Computed values

GW (G0W0@PBE) run on cubic perovskite TlGeI3 finished: calculated band gap = 0.73 eV
HSE03 run on ordered PbTi0.5Hf0.5O3 (No. 38), at 3 GPa finished: calculated band gap = 3.15 eV
HSE06 run on Si2P2O (No. 36), +2% biaxial strain in the (001) plane finished: calculated band gap = 2.40 eV
HSE06@PBE run on ordered Hf0.25Zr0.75O2 (No. 38) finished: calculated band gap = 6.16 eV